Relaxed structures from a DFT study of an Al vacancy near the interface of SiO2 on the polar faces of Al0.25Ga0.75N

They can include metastable forms and reference structures, such as a clean host or a free molecule. Learned potentials proposed many of the starting structures, and made any amorphous part.

A periodic cell (Al19Ga59H6N75O73Si33, charge +3), relaxed in r2SCAN:
265
Lattice="11.4786 0 0 -0.4415 11.4701 0 0.8757 -0.6175 24.9292" pbc="T T T"
N 8.494 7.187 0.499
N 2.304 8.845 0.463
N 4.617 11.057 0.583
N 9.409 4.18 0.708
N 3.293 5.723 0.729
N 0.161 6.462 0.704
N 5.423 7.945 0.7
N 6.241 4.916 0.754
N 1.902 0.419 0.887
N 7.232 1.922 0.909
N 1.034 3.4 0.854
N 10.753 9.575 0.869
N 7.803 10.31 0.866
N 10.386 1.12 0.961
N 4.125 2.693 0.971
Ga 6.797 0.062 1.241
Ga 8.031 5.429 1.24
Ga 10.293 7.721 1.224
Ga 4.091 9.303 1.214
Ga 3.758 0.835 1.309
Ga 9.056 2.408 1.347
Ga 11.171 4.722 1.323
Ga 1.92 7.045 1.254
Ga 7.221 8.514 1.313
Al 1.056 10.07 1.274
Al 0.615 1.657 1.45
Ga 2.781 3.989 1.415
Al 5.012 6.192 1.369
Ga 5.887 3.207 1.455
Al 9.483 10.848 1.465
N 10.274 7.739 3.219
N 1.098 9.993 3.213
N 6.784 0.108 3.276
N 3.766 0.844 3.321
N 0.652 1.646 3.328
N 11.188 4.709 3.284
N 8.039 5.478 3.251
N 5.009 6.229 3.281
N 1.984 7.032 3.262
N 7.153 8.518 3.295
N 4.124 9.256 3.259
N 9.004 2.428 3.379
N 5.919 3.218 3.434
N 2.818 4.002 3.363
N 9.411 10.8 3.363
Ga 7.229 1.886 3.615
Ga 1.976 0.32 3.872
Ga 10.359 1.12 3.9
Ga 4.111 2.655 3.919
Ga 1.037 3.446 3.931
Ga 9.41 4.264 3.888
Al 6.33 5.011 3.898
Al 3.262 5.761 3.898
Ga 0.175 6.511 3.86
Ga 8.52 7.258 3.897
Al 5.42 7.993 3.872
Al 2.39 8.78 3.887
Ga 10.782 9.509 3.871
Ga 7.616 10.309 3.943
Ga 4.63 11.029 3.937
N 2.033 0.325 5.828
N 10.362 1.109 5.843
N 9.463 4.284 5.847
N 6.342 5.007 5.806
N 3.228 5.755 5.811
N 0.193 6.499 5.843
N 5.402 8 5.789
N 2.428 8.777 5.822
N 10.729 9.559 5.825
N 4.123 2.644 5.867
N 0.984 3.445 5.872
N 8.511 7.299 5.859
N 7.372 10.408 6.004
N 4.852 10.981 6.004
Al 1.934 7.009 6.428
N 6.733 -0.065 6.519
Ga 3.795 0.835 6.512
Ga 0.714 1.604 6.48
Ga 9.354 2.531 6.512
Ga 2.738 3.983 6.467
Al 11.229 4.763 6.453
Ga 8.088 5.513 6.54
Ga 4.972 6.277 6.536
Ga 10.302 7.776 6.481
Ga 7.116 8.488 6.548
Al 4.17 9.211 6.505
Ga 1.052 10.038 6.483
Ga 9.38 10.823 6.48
Ga 5.659 3.447 6.574
N 6.744 -0.011 8.078
N 8.969 2.362 8.316
N 11.176 4.657 8.327
N 1.925 6.941 8.318
N 3.685 0.861 8.433
N 0.657 1.556 8.409
N 5.856 3.201 8.418
N 2.807 3.899 8.387
N 10.276 7.764 8.419
N 4.163 9.175 8.39
N 1.066 10.078 8.437
N 9.432 10.746 8.38
N 8.03 5.427 8.469
N 5.05 6.207 8.512
N 7.115 8.426 8.483
Ga 7.196 1.844 8.901
Ga 10.325 1.059 8.99
Al 4.085 2.645 8.971
Ga 9.414 4.175 9.039
Ga 0.123 6.459 8.969
Ga 2.356 8.723 8.967
Ga 7.667 10.216 8.963
Ga 4.536 10.981 8.998
Al 1.962 0.343 9.08
Ga 1.021 3.379 9.053
Ga 3.25 5.67 9.073
Ga 8.527 7.222 9.135
Ga 10.783 9.521 9.117
Al 6.33 4.947 9.177
Al 5.408 7.967 9.203
N 7.241 1.858 10.849
N 4.082 2.713 10.78
N 10.299 1.097 10.864
N 9.422 4.073 10.923
N 0.144 6.47 10.878
N 2.345 8.656 10.891
N 7.681 10.272 10.866
N 2.005 0.378 11.011
N 0.985 3.292 10.979
N 3.188 5.698 11.041
N 4.538 10.998 10.967
N 6.32 4.897 11.103
N 8.534 7.223 11.056
N 10.823 9.572 11.098
N 5.332 8.047 11.16
Al 1.857 6.926 11.28
Ga 6.791 0.078 11.497
Ga 3.822 0.988 11.546
Al 9.007 2.332 11.527
Ga 11.189 4.651 11.543
Al 0.552 1.524 11.569
Ga 5.823 3.045 11.568
Ga 1.183 10.045 11.64
Ga 9.419 10.815 11.582
Ga 2.738 3.868 11.68
Ga 8.161 5.39 11.688
Ga 7.206 8.518 11.684
Al 3.936 9.317 11.68
Ga 4.965 6.182 11.837
Ga 10.326 7.726 11.777
O 5.084 1.939 13.004
O 2.672 9.794 13.106
O 11.691 0.93 13.165
O 9.273 2.095 13.215
H 2.782 3.715 13.189
O 6.944 -0.081 13.257
O 11.429 5.142 13.26
H 10.546 7.849 13.285
O 8.743 5.248 13.368
O 7.53 8.904 13.431
O 4.993 5.974 13.638
O 9.079 11.015 13.686
Si 10.277 1.071 13.954
Si 7.489 10.393 14.034
Si 10.124 5.225 14.204
O 3.274 7.682 14.505
Si 5.215 2.263 14.635
O 6.407 3.388 14.725
Si 3.012 9.265 14.681
O 4.416 10.008 14.893
Si 4.12 6.344 14.953
O 3.743 2.729 15.107
O 10.174 3.958 15.188
O 2.966 5.226 15.228
O 10.132 6.532 15.184
O 5.602 0.995 15.536
O 10.606 1.432 15.484
O 6.921 10.473 15.548
O 1.161 3.192 15.669
Si 2.685 3.736 15.816
O 1.914 9.511 15.831
O 7.771 5.584 15.855
Si 5.368 10.9 15.858
Si 11.074 2.923 16.012
Si 7.128 4.074 16.032
O 5.013 6.608 16.313
Si 8.962 6.659 16.284
O 8.658 8.259 16.497
O 10.943 9.644 16.646
O 8.13 3.008 16.721
O 5.903 4.286 17.075
Si 0.983 9.379 17.18
Si 9.49 9.38 17.345
O 4.865 10.561 17.342
O 2.977 3.769 17.381
O 10.617 3.047 17.567
Si 5.576 5.773 17.635
O 8.627 10.73 17.617
O 9.466 6.168 17.742
O 1.09 7.923 17.926
Si 9.057 2.957 18.065
O 1.453 10.525 18.249
O 6.913 6.273 18.458
Si 3.13 4.601 18.738
O 4.382 5.634 18.703
O 9.887 8.894 18.846
Si 5.371 -0.467 18.901
Si 8.477 0.025 18.945
O 8.871 1.578 18.862
Si 8.416 5.768 18.913
O 1.824 5.524 18.978
O 6.903 -0.096 19.148
O 4.496 0.884 19.131
O 8.563 4.155 19.056
Si 1.385 7.048 19.285
Si 1.69 -0.378 19.771
O 3.403 3.431 19.807
O 4.45 9.719 19.792
O 2.103 1.172 19.984
Si 3.585 1.854 20.077
O 2.603 7.791 20.053
Si 9.955 9.829 20.179
O 11.196 10.855 20.197
O 8.89 6.479 20.287
O 11.575 6.875 20.28
O 8.659 10.775 20.263
Si 3.268 9.103 20.714
O 2.148 10.263 20.834
Si 10.177 7.117 21.038
O 10.026 8.707 21.328
O 4.332 1.908 21.518
O 5.829 -0.22 22.053
O 3.656 8.691 22.26
Si 5.263 1.178 22.584
O 10.107 6.452 22.566
O 5.345 4.188 23.239
O 6.17 8.635 23.151
O 11.499 4.256 23.304
O 1.551 7.329 23.258
O 6.451 1.947 23.406
O 8.791 4.114 23.407
O 2.747 4.706 23.361
O 7.4 6.244 23.416
O 1.57 0.902 23.546
O 10.175 1.898 23.475
Si 2.7 8.393 23.542
Ga 6.012 10.369 23.471
O 4.681 6.618 23.557
O 8.726 8.327 23.584
O 10.346 10.345 23.628
O 8.191 -0.554 23.674
O 4.166 0.629 23.744
Ga 7.022 3.736 23.687
Ga 1.185 5.587 23.652
Si 8.962 6.741 23.667
O 1.99 9.867 23.713
Si 10.216 3.465 23.806
Si 4.2 5.084 23.843
Si 6.155 7.238 23.835
Ga 11.306 0.578 23.863
Si 2.742 -0.053 24.041
Si 8.877 9.848 24.009
H 8.068 1.3 24.807
H 1.938 2.771 24.756
H 11.567 9.063 24.777
H 5.091 2.104 24.882

A periodic cell (Al19Ga59H6N75O73Si33, charge +3), relaxed in r2SCAN:
265
Lattice="11.4786 0 0 -0.4415 11.4701 0 0.8757 -0.6175 24.9292" pbc="T T T"
N 8.518 7.087 0.484
N 2.337 8.798 0.457
N 4.596 11.02 0.56
N 9.421 4.108 0.711
N 3.306 5.688 0.724
N 0.183 6.404 0.706
N 5.414 7.883 0.669
N 1.061 3.373 0.845
N 6.25 4.852 0.775
N 10.816 9.484 0.822
N 1.898 0.393 0.869
N 10.407 1.153 0.944
N 7.242 1.901 0.865
N 4.155 2.658 0.977
N 7.786 10.25 0.967
Ga 6.754 0.093 1.207
Ga 10.314 7.651 1.218
Ga 7.215 8.374 1.223
Ga 4.112 9.265 1.212
Ga 3.751 0.815 1.312
Ga 11.175 4.665 1.333
Ga 8.044 5.343 1.262
Ga 1.936 7.004 1.259
Al 1.1 10.033 1.255
Al 9.588 10.836 1.268
Ga 9.022 2.361 1.431
Ga 2.806 3.95 1.417
Al 5.023 6.13 1.375
Al 0.632 1.646 1.454
Ga 5.923 3.139 1.534
N 6.802 0.055 3.243
N 10.294 7.691 3.209
N 7.184 8.41 3.222
N 1.144 9.967 3.192
N 9.534 10.772 3.232
N 3.774 0.821 3.318
N 0.663 1.627 3.326
N 11.175 4.661 3.292
N 8.049 5.408 3.263
N 5.028 6.195 3.289
N 1.994 7.008 3.265
N 4.16 9.228 3.256
Ga 7.728 10.233 3.276
N 8.958 2.348 3.401
N 2.824 3.984 3.359
N 5.941 3.148 3.465
Ga 10.836 9.464 3.808
Ga 1.984 0.306 3.87
Ga 10.359 1.097 3.876
Ga 4.123 2.642 3.948
Ga 1.049 3.425 3.937
Ga 9.401 4.166 3.924
Al 6.333 4.939 3.928
Al 3.274 5.737 3.899
Ga 0.188 6.455 3.864
Ga 8.549 7.177 3.868
Al 5.449 7.963 3.851
Al 2.425 8.756 3.877
Ga 4.655 11.02 3.935
Ga 7.2 1.77 4.005
N 1.978 0.34 5.827
N 10.332 1.098 5.827
N 6.323 4.939 5.832
N 3.23 5.771 5.806
N 0.196 6.446 5.847
N 8.554 7.222 5.837
N 5.441 8.032 5.777
N 2.494 8.784 5.815
N 10.837 9.479 5.778
N 4.072 2.688 5.886
N 0.986 3.453 5.871
N 9.413 4.135 5.879
N 7.021 1.599 6.022
N 4.807 11.173 6.015
Al 1.944 7.007 6.426
Ga 3.715 0.911 6.515
Ga 0.669 1.655 6.478
Ga 8.952 2.305 6.478
Ga 5.824 3.167 6.526
Ga 2.753 3.991 6.473
Al 11.169 4.686 6.459
Ga 8.083 5.385 6.533
Ga 4.974 6.196 6.528
Ga 10.337 7.726 6.477
Al 4.231 9.297 6.503
Ga 1.147 10.032 6.476
Ga 9.805 10.847 6.528
N 6.669 0.192 6.553
Ga 7.116 8.155 6.608
N 6.685 0.186 8.104
N 11.164 4.688 8.335
N 1.923 6.992 8.314
N 9.43 10.778 8.347
N 3.634 0.934 8.445
N 0.627 1.592 8.41
N 8.951 2.391 8.368
N 2.782 3.956 8.4
N 10.277 7.79 8.408
N 4.174 9.262 8.384
N 1.056 10.113 8.429
N 5.824 3.269 8.454
N 8.02 5.464 8.47
N 5.043 6.275 8.506
N 7.123 8.491 8.452
Ga 7.622 10.328 8.891
Ga 10.295 1.138 9.001
Ga 7.168 1.97 8.988
Al 4.076 2.719 8.98
Ga 9.409 4.183 9.031
Ga 0.127 6.477 8.963
Ga 2.364 8.77 8.96
Ga 4.501 11.087 9.002
Al 1.934 0.393 9.086
Ga 1.01 3.417 9.059
Ga 3.243 5.716 9.072
Ga 8.545 7.24 9.137
Ga 10.785 9.531 9.132
Al 6.301 4.982 9.166
Al 5.383 8.029 9.197
N 4.057 2.767 10.799
N 7.654 10.334 10.807
N 10.281 1.134 10.877
N 7.223 1.929 10.922
N 9.409 4.122 10.927
N 0.136 6.517 10.875
N 2.338 8.708 10.884
N 1.982 0.419 11.016
N 0.967 3.333 10.988
N 3.178 5.752 11.041
N 8.522 7.271 11.046
N 4.516 11.06 10.97
N 6.3 4.956 11.107
N 5.321 8.106 11.146
N 10.804 9.611 11.095
Al 1.848 6.978 11.274
Ga 6.769 0.136 11.494
Ga 11.173 4.695 11.544
Ga 3.797 1.044 11.557
Al 0.536 1.566 11.579
Al 8.994 2.387 11.551
Ga 5.794 3.107 11.596
Ga 7.195 8.577 11.648
Ga 1.17 10.091 11.642
Ga 9.392 10.856 11.565
Ga 2.718 3.92 11.689
Ga 8.142 5.43 11.685
Al 3.924 9.376 11.676
Ga 4.954 6.234 11.836
Ga 10.313 7.762 11.778
O 5.048 1.972 13.021
O 2.654 9.829 13.111
O 6.929 -0.061 13.25
O 11.692 0.974 13.18
O 9.278 2.148 13.234
H 2.757 3.799 13.201
O 11.404 5.193 13.262
H 10.53 7.893 13.286
O 8.718 5.299 13.37
O 7.548 8.949 13.393
O 4.972 6.038 13.641
O 9.071 11.06 13.674
Si 10.275 1.113 13.961
Si 7.489 10.427 14.02
Si 10.099 5.269 14.205
O 3.235 7.717 14.529
Si 5.191 2.291 14.648
O 6.379 3.423 14.731
Si 2.993 9.303 14.689
O 4.407 10.034 14.889
Si 4.097 6.385 14.962
O 3.721 2.75 15.133
O 10.153 4.003 15.192
O 2.96 5.254 15.24
O 10.107 6.575 15.188
O 5.598 1.02 15.539
O 10.592 1.47 15.495
O 6.92 10.494 15.535
O 1.138 3.236 15.674
Si 2.666 3.767 15.829
O 1.904 9.567 15.845
Si 5.368 10.923 15.849
O 7.746 5.623 15.859
Si 11.052 2.966 16.016
Si 7.102 4.112 16.035
O 4.99 6.65 16.323
Si 8.939 6.694 16.29
O 8.641 8.294 16.518
O 8.106 3.049 16.725
O 10.931 9.672 16.661
O 5.876 4.324 17.078
Si 0.973 9.406 17.191
O 4.88 10.576 17.337
O 2.945 3.798 17.396
Si 9.479 9.411 17.362
O 10.593 3.092 17.571
Si 5.548 5.808 17.641
O 8.615 10.762 17.631
O 9.443 6.196 17.746
O 1.086 7.938 17.913
Si 9.034 2.998 18.068
O 1.431 10.536 18.284
O 6.886 6.309 18.463
O 4.356 5.663 18.711
Si 3.111 4.622 18.755
Si 5.368 -0.45 18.894
O 8.851 1.616 18.863
Si 8.389 5.802 18.915
O 9.882 8.934 18.868
Si 8.466 0.062 18.955
O 1.803 5.543 19.009
O 4.479 0.895 19.114
O 8.536 4.19 19.064
O 6.894 -0.07 19.164
Si 1.371 7.076 19.282
Si 1.691 -0.365 19.806
O 3.401 3.445 19.816
O 4.451 9.73 19.78
O 2.102 1.187 20.006
O 2.588 7.82 20.046
Si 3.588 1.866 20.078
Si 9.942 9.862 20.205
O 8.862 6.523 20.284
O 11.55 6.939 20.268
O 8.661 10.827 20.276
O 11.205 10.86 20.262
Si 3.277 9.116 20.712
O 2.171 10.287 20.86
Si 10.153 7.151 21.033
O 9.976 8.738 21.362
O 4.364 1.903 21.504
O 5.832 -0.248 22.053
O 3.683 8.674 22.246
O 10.11 6.44 22.536
Si 5.271 1.159 22.578
O 6.195 8.588 23.131
O 5.368 4.158 23.25
O 11.498 4.237 23.313
O 1.591 7.28 23.253
O 6.471 1.912 23.394
O 10.163 1.885 23.394
O 8.807 4.132 23.438
O 2.76 4.641 23.357
O 7.391 6.198 23.388
O 1.558 0.832 23.488
O 4.663 6.581 23.525
Si 2.741 8.346 23.535
Ga 5.98 10.316 23.465
O 4.157 0.619 23.726
Ga 7.035 3.692 23.727
Ga 1.212 5.54 23.659
Si 8.967 6.634 23.655
O 8.743 8.247 23.675
O 2.024 9.818 23.716
O 7.733 10.831 23.717
Si 10.223 3.432 23.813
Si 4.208 5.039 23.841
Si 6.144 7.186 23.804
Ga 11.295 0.601 23.873
O 10.335 10.316 23.854
Si 2.743 -0.086 24.021
Si 8.85 9.772 24.076
H 1.967 2.757 24.748
H 11.689 8.902 24.726
H 8.085 1.316 24.768
H 5.146 2.079 24.891

A periodic cell (Al19Ga59H6N75O73Si33, charge +4, net moment 1 μB), relaxed in r2SCAN:
265
Lattice="11.4786 0 0 -0.4415 11.4701 0 0.8757 -0.6175 24.9292" pbc="T T T"
N 2.316 8.788 0.411
N 8.528 7.099 0.502
N 4.591 11.017 0.544
N 5.414 7.882 0.649
N 9.433 4.113 0.719
N 3.324 5.67 0.725
N 0.19 6.394 0.688
N 1.869 0.37 0.838
N 7.237 1.901 0.849
N 1.065 3.355 0.841
N 6.287 4.903 0.804
N 10.783 9.492 0.836
N 10.381 1.124 0.932
N 4.164 2.656 0.91
N 7.774 10.264 0.942
Ga 6.74 0.093 1.248
Ga 10.329 7.651 1.227
Ga 7.215 8.4 1.233
Ga 4.088 9.257 1.202
Ga 3.726 0.816 1.282
Ga 11.196 4.659 1.342
Ga 8.091 5.365 1.32
Ga 1.938 6.992 1.251
Al 1.078 10.017 1.26
Al 9.552 10.828 1.336
Al 0.612 1.628 1.442
Ga 9.022 2.358 1.435
Ga 2.811 3.924 1.426
Al 5.02 6.153 1.409
Ga 5.924 3.147 1.501
N 3.737 0.836 3.245
N 1.989 6.98 3.245
N 10.293 7.691 3.214
N 7.168 8.416 3.228
N 4.123 9.179 3.187
N 1.127 9.957 3.187
N 6.758 0.059 3.265
N 0.648 1.624 3.31
N 11.191 4.66 3.29
N 8.059 5.418 3.287
N 5.028 6.181 3.299
N 9.494 10.775 3.276
N 8.969 2.364 3.396
N 5.954 3.144 3.444
N 2.839 3.963 3.357
Ga 7.681 10.244 3.36
Al 5.423 7.962 3.85
Ga 10.823 9.467 3.827
Ga 1.976 0.307 3.869
Ga 10.358 1.111 3.897
Ga 4.14 2.612 3.945
Ga 1.06 3.413 3.939
Ga 9.422 4.18 3.926
Al 6.338 4.932 3.941
Al 3.271 5.717 3.904
Ga 0.189 6.454 3.871
Ga 8.546 7.197 3.887
Al 2.403 8.729 3.872
Ga 4.555 10.981 3.946
Ga 7.222 1.772 4.007
N 1.93 0.346 5.82
N 10.358 1.145 5.844
N 6.344 4.938 5.842
N 3.234 5.737 5.81
N 0.186 6.456 5.848
N 5.409 8 5.774
N 2.406 8.691 5.803
N 10.81 9.499 5.789
N 4.455 10.942 5.816
N 4.134 2.633 5.893
N 1.015 3.461 5.875
N 9.467 4.223 5.876
N 8.541 7.258 5.85
N 7.228 1.726 6.063
Al 1.931 6.969 6.428
Al 4.139 9.277 6.437
Ga 3.748 0.799 6.45
Ga 0.695 1.663 6.483
Ga 9.104 2.447 6.507
Ga 2.799 3.948 6.473
Al 11.218 4.718 6.469
Ga 8.097 5.423 6.543
Ga 4.974 6.191 6.525
Ga 10.336 7.745 6.487
Ga 1.148 10.024 6.456
Ga 9.807 10.889 6.537
Ga 5.859 3.184 6.556
Ga 7.077 8.176 6.603
N 7.322 0.47 6.706
N 7.15 0.401 7.964
N 11.211 4.709 8.347
N 1.943 6.97 8.322
N 3.679 0.918 8.429
N 0.662 1.613 8.422
N 9.04 2.463 8.395
N 2.822 3.94 8.405
N 10.301 7.804 8.421
N 4.184 9.248 8.375
N 1.094 10.117 8.43
N 9.502 10.799 8.373
N 5.853 3.298 8.478
N 8.045 5.484 8.482
N 5.062 6.287 8.511
N 7.135 8.516 8.452
Ga 7.731 10.297 8.924
Ga 10.341 1.162 9.03
Ga 7.256 2.11 9.049
Al 4.114 2.708 8.989
Ga 0.149 6.49 8.985
Ga 2.357 8.738 8.963
Al 1.942 0.405 9.088
Ga 1.046 3.431 9.075
Ga 9.466 4.243 9.064
Ga 3.269 5.706 9.079
Ga 8.568 7.257 9.144
Ga 10.829 9.542 9.144
Ga 4.262 10.979 9.134
Al 6.321 5.016 9.182
Al 5.401 8.036 9.205
N 4.086 2.764 10.807
N 7.683 10.344 10.82
N 10.304 1.149 10.902
N 0.156 6.528 10.898
N 2.36 8.708 10.889
N 2.008 0.426 11.027
N 7.254 1.953 10.956
N 0.99 3.344 11.006
N 9.437 4.145 10.954
N 3.201 5.753 11.049
N 4.517 11.054 11.022
N 6.323 4.968 11.122
N 8.541 7.285 11.053
N 10.83 9.619 11.111
N 5.338 8.113 11.157
Al 1.871 6.978 11.293
Ga 6.8 0.147 11.489
Ga 3.81 1.07 11.622
Al 0.56 1.575 11.603
Al 9.031 2.41 11.584
Ga 5.809 3.123 11.62
Ga 11.202 4.708 11.576
Ga 9.426 10.869 11.595
Ga 2.744 3.925 11.696
Ga 8.162 5.448 11.705
Ga 7.213 8.581 11.661
Al 3.934 9.352 11.724
Ga 1.19 10.095 11.657
Ga 4.973 6.238 11.848
Ga 10.332 7.773 11.797
O 5.044 1.96 13.036
O 2.643 9.82 13.116
O 6.934 -0.061 13.244
O 11.711 0.966 13.198
H 2.799 3.786 13.207
O 9.304 2.155 13.262
O 11.415 5.208 13.293
H 10.528 7.904 13.308
O 8.724 5.309 13.39
O 7.561 8.952 13.4
O 4.991 6.046 13.651
O 9.079 11.065 13.684
Si 10.295 1.112 13.984
Si 7.493 10.43 14.023
Si 10.103 5.276 14.23
O 3.236 7.71 14.526
Si 5.182 2.279 14.669
O 6.369 3.41 14.746
Si 2.974 9.291 14.695
O 4.386 10.031 14.883
Si 4.103 6.381 14.966
O 3.71 2.735 15.143
O 10.148 4.002 15.207
O 2.963 5.247 15.22
O 10.099 6.577 15.217
O 10.603 1.465 15.518
O 6.909 10.486 15.529
O 5.587 1.005 15.555
O 1.133 3.239 15.674
Si 2.659 3.769 15.822
O 1.859 9.549 15.825
Si 5.357 10.905 15.846
O 7.735 5.606 15.876
Si 11.051 2.969 16.031
Si 7.095 4.096 16.054
O 4.982 6.639 16.336
Si 8.919 6.684 16.307
O 8.585 8.278 16.521
O 10.87 9.652 16.645
O 8.101 3.032 16.738
O 5.868 4.311 17.096
Si 0.914 9.379 17.16
O 4.867 10.535 17.329
O 2.937 3.819 17.388
Si 9.421 9.4 17.358
O 10.593 3.098 17.585
O 8.558 10.751 17.632
Si 5.542 5.798 17.655
O 9.427 6.199 17.767
O 1.04 7.912 17.878
Si 9.034 2.989 18.079
O 1.372 10.496 18.26
O 6.874 6.297 18.487
Si 3.088 4.641 18.748
O 4.347 5.662 18.728
Si 5.326 -0.424 18.863
Si 8.421 0.069 18.95
O 8.866 1.607 18.874
Si 8.378 5.788 18.933
O 9.823 8.918 18.863
O 4.397 0.906 19.025
O 1.785 5.56 19.011
O 6.837 0.012 19.142
O 8.525 4.177 19.075
Si 1.343 7.091 19.263
Si 1.607 -0.377 19.761
O 3.345 3.447 19.803
O 4.425 9.794 19.813
O 1.978 1.194 19.869
Si 3.461 1.852 19.964
O 2.555 7.867 20.012
Si 9.868 9.848 20.198
O 11.134 10.842 20.245
O 8.854 6.483 20.319
O 11.534 6.966 20.262
O 8.58 10.803 20.272
Si 3.228 9.155 20.7
O 2.124 10.335 20.838
Si 10.142 7.153 21.034
O 4.149 1.781 21.437
O 9.912 8.731 21.36
O 5.92 -0.227 22.046
O 3.635 8.713 22.244
Si 5.085 1.066 22.47
O 10.154 6.469 22.557
O 6.14 8.565 23.095
O 6.299 1.938 23.188
O 1.611 7.213 23.195
O 5.412 3.984 23.335
O 11.564 4.171 23.304
O 10.116 1.883 23.426
O 8.913 4.22 23.411
O 2.801 4.557 23.36
O 7.406 6.147 23.402
O 1.506 0.83 23.481
O 4.751 6.444 23.452
Si 2.677 8.346 23.514
Ga 5.97 10.292 23.5
Ga 1.253 5.492 23.649
O 4.096 0.486 23.657
Si 9.018 6.632 23.678
O 8.668 8.222 23.683
O 1.891 9.777 23.689
O 7.719 10.822 23.676
Si 10.27 3.425 23.831
Ga 7.15 4.131 23.78
Si 6.145 7.183 23.804
O 10.311 10.287 23.759
Ga 11.242 0.568 23.861
Si 4.234 4.955 23.866
Si 2.65 -0.139 24.004
Si 8.835 9.765 24.055
H 1.967 2.744 24.744
H 11.632 8.942 24.742
H 8.135 1.302 24.754
H 5.139 2.107 24.827
